With r²SCAN, we obtain for a Ga atom (bonded to 4 O; 2.98 Å from the defect) at interstitial H (charge -1; as H on metal; nearest metals Zn at 1.6 Å, In at 2.0 Å, Zn at 2.5 Å, Zn at 2.5 Å and Ga at 3.0 Å) in InGaZnO4 in the amorphous phase (remark: not checked against measurements; a learned potential made the glass; usually not the lowest form at this charge; without the cell's charged background, about 0.2 eV higher per unit of positive charge; with the core hole its sign may differ) an initial-state Ga 1s binding-energy shift (relative to its element's mean in the defect-free film) of -0.29 eV and an initial-state Ga 1s binding-energy shift (relative to the same atom without the defect) of 0.04 eV.